Simulation summary

IrSi2 (No. 225) / the relaxation of a second structure type (r2SCAN) / theoretical rutile-phase KS band gap Eg^KS 0.00 eV
protactinium dioxide (PaO2) (No. 225) / the relaxation of a second structure type (r2SCAN) / theoretical rutile-phase KS band gap Eg^KS 0.86 eV